Simulation summary

Crystal & System & Functional & Remark & Result \\
\hline
homogeneous gas-phase protolytic reaction between IrCl3 and HCOOH producing Ir(HCOO)Cl2 and HCl & - & transition-state theory with Eckart tunneling on CCSD(T)//ωB97X-D3(BJ) & the same calculation in ωB97M-V missed its lab check on rates; overstated, as the saddle lies below the reactants; strong spin-orbit coupling is left out; its basis overbinds saddles with such heavy atoms, so the barrier is probably too low & decadic logarithm of the reaction rate constant in cm³ per molecule per second at 100 °C in the high-pressure limit -15.4; decadic logarithm of the reaction rate constant in cm³ per molecule per second at 200 °C in the high-pressure limit -15.2; decadic logarithm of the reaction rate constant in cm³ per molecule per second at 300 °C in the high-pressure limit -15.0; decadic logarithm of the reaction rate constant in cm³ per molecule per second at 400 °C in the high-pressure limit -14.9 \\
the gas-phase abstraction BCl3 + GeH3 → BCl2 + GeH3Cl & - & transition-state theory with Eckart tunneling on PW6B95-D3(BJ)//ωB97X-D3(BJ) & - & decadic logarithm of the reaction rate constant in cm³ per molecule per second at 100 °C in the high-pressure limit -25.4; decadic logarithm of the reaction rate constant in cm³ per molecule per second at 200 °C in the high-pressure limit -22.8; decadic logarithm of the reaction rate constant in cm³ per molecule per second at 300 °C in the high-pressure limit -21.1; decadic logarithm of the reaction rate constant in cm³ per molecule per second at 400 °C in the high-pressure limit -19.9 \\
gas-phase oxidative addition WCp2 + CH3OH → WH(CH3O)Cp2 & - & transition-state theory with Eckart tunneling on ωB97M-V//ωB97X-D3(BJ) & this method missed its lab check on rates; needs a change of spin, so may be far slower; another path, which needs no crossing of spins, may set the rate; may be far slower at low pressure; strong spin-orbit coupling is left out & log10(k$_∞$/cm³ molecule⁻¹ s⁻¹) at 100 °C on the singlet surface -18.7; log10(k$_∞$/cm³ molecule⁻¹ s⁻¹) at 200 °C on the singlet surface -17.9; log10(k$_∞$/cm³ molecule⁻¹ s⁻¹) at 300 °C on the singlet surface -17.3; log10(k$_∞$/cm³ molecule⁻¹ s⁻¹) at 400 °C on the singlet surface -16.9 \\
gas-phase protolysis Ni(Me-amd)2 + HCOOH → Ni(Me-amd)(HCOO) + HMe-amd & HMe-amd: N,N'-dimethylacetamidine, Me-amd: N,N'-dimethylacetamidinate & transition-state theory with Eckart tunneling on PBE0-D3(BJ)//ωB97X-D3(BJ) & the same calculation in ωB97M-V missed its lab check on rates; spin-contaminated; overstated, as the saddle lies below the reactants & decadic logarithm of the reaction rate constant in cm³ per molecule per second at 100 °C in the high-pressure limit -9.6; decadic logarithm of the reaction rate constant in cm³ per molecule per second at 200 °C in the high-pressure limit -10.4; decadic logarithm of the reaction rate constant in cm³ per molecule per second at 300 °C in the high-pressure limit -11.1; decadic logarithm of the reaction rate constant in cm³ per molecule per second at 400 °C in the high-pressure limit -11.6 \\